DFT results

r2SCAN+rVV10 gives the band of the antisymmetric deformation of SiH3 bonded to Si (4 modes per cell) at the reacting site after the step Si2H6(g) → SiH3* + SiH3* (at the two atoms of one dimer (bare Si and bare Si)) on Si(001)-(2×1) surface terminated with hydrogen except at the reaction site (2.4 nm² supercell) (remark: not checked against measurements; this method's intensities are noisy on Si and Ge, and weak ones by twofold or more; the product may have lower forms) an infrared band strength per cell for out-of-plane polarisation of 3.6 km/mol.

rev-vdW-DF2 predicts that the band of the bend of OH bonded to Si (3 modes per cell) at the reacting site before the step O-HfCl3* + N2H4 → O-HfCl2(NHNH2)* + HCl (earlier: HfCl4 binds at O-H and loses Cl as HCl) on Q³ α-cristobalite SiO2(101) surface (4.9 SiOH nm⁻²) (1.6 nm² supercell) (remark: not checked against measurements) has an infrared band strength per cell for out-of-plane polarisation of 110 km/mol.

rev-vdW-DF2 gives the band of the symmetric N-H stretch of weakly hydrogen-bonded NH2 bonded to Si (4 modes per cell) at the reacting site before the step N-H* + SiMe3(NMe2) → N-SiMe2(NMe2)* + CH4 on NH2/NH-terminated β-Si3N4(0001) (6.0 NH2 nm⁻², 6.0 NH nm⁻²) (1.5 nm² supercell) (remark: not checked against measurements) an infrared band strength per cell for out-of-plane polarisation of 0.1 km/mol.

rev-vdW-DF2 predicts that the band of the bend of OH bonded to two Al (the 2nd highest in wavenumber of 3 such; 2 modes per cell) at the reacting site before the step O-H* + SiMe3(NMe2) → O-SiMe3* + HNMe2 on hydroxylated α-Al2O3(0001) (15.3 bridging OH/nm²) (1.4 nm² supercell) (remark: not checked against measurements; less sure, as it couples to atoms that were held) has an infrared band strength per cell for out-of-plane polarisation of 4.9 km/mol.

PBEsol gives the band of the Ta-O stretch of OH bonded to Ta (the higher in wavenumber of 2 such; 3 modes per cell) on a-Ta2O5 with 4.7 surface OH sites per nm² (1.3 nm² supercell) (remark: not checked against measurements; one small patch, and a learned potential made the glass; rough, from few k-points) an infrared band strength per cell, summed over the two in-plane axes of 72 km/mol.

r2SCAN+rVV10 predicts that the band of the Si-O stretch of O bonded to two Hf and Si (mixed with the skeletal bend at Si bonded to three C and O; one mode per cell) at the reacting site after the step SiMe3(NMe2) → SiMe3* + NMe2* on HfO2(-111) (monoclinic, clean surface) (1.3 nm² supercell) (remark: not checked against measurements; the product may have lower forms) has an infrared band strength per cell for out-of-plane polarisation of 180 km/mol.

PBEsol predicts that the band of the antisymmetric C-H stretch of CH3 bonded to N (the 3rd highest in wavenumber of 3 such; 4 modes per cell) at the reacting site after the step O-H* + Hf(NEtMe)4 → O-Hf(NEtMe)3* + HNEtMe on Ge(100)-(2×1) with 0.5 ML OH and 0.5 ML H (one of each on every dimer, OH all on one side of the row) (1.3 nm² supercell) (remark: not checked against measurements; the product may have lower forms; rough, from few k-points) has an infrared band strength per cell, summed over the two in-plane axes of 180 km/mol.